hybrid DFT (HSE06) predicts that GeSb2S2Te2 (space group Imm2) has a calculated band gap of 0.00 eV.